At the DFT (r2SCAN) level, Ag$_{24}$MnP$_{24}$S$_{23}$ (P1, no. 1) shows a calculated band gap of 0.27 eV.

According to DD-r2SCANH with spin-orbit coupling, MgTeO$_{4}$ (P2/c, no. 13) has a calculated band gap of 5.27 eV.

At the BEEF-vdW level, Gd2Si2O7 (P21/c) shows a calculated band gap of 2.61 eV.

According to hybrid DFT (HSE06), Bi$_{7}$ScV$_{24}$O$_{72}$ (C2, no. 5) has a calculated band gap of 3.88 eV.

According to DD-RSH-CAM with spin-orbit coupling, Sr$_{4}$Hf$_{3}$GeO$_{12}$ (P$\bar{1}$, no. 2) has a calculated band gap of 7.23 eV.

At the GW (G0W0@r2SCAN) level, Si2ON2 (Cmc21) (start: r²SCAN) shows a calculated band gap of 7.60 eV.

At the DD-r2SCANH with spin-orbit coupling level, delafossite CuInO2 (R-3m) shows a calculated band gap of 2.23 eV.

According to DFT (r2SCAN), CuSi$_{35}$C$_{36}$ (P3m1, no. 156) has a calculated band gap of 0.23 eV.

At the r2SCAN+rVV10 level, ordered K$_{1.5}$Na$_{0.5}$Se (P2$_{1}$/m, no. 11) shows a calculated band gap of 2.61 eV.

According to hybrid DFT (HSE06), AsSe$_{2}$ (C2, no. 5) has a calculated band gap of 1.75 eV.

According to r2SCAN+rVV10, Co$_{2}$CuSnGe (P$\bar{6}$m2, no. 187) has a calculated band gap of 0.00 eV.

According to r2SCANh, SrAu$_{2}$In$_{2}$ (Pnma, no. 62) has a calculated band gap of 0.00 eV.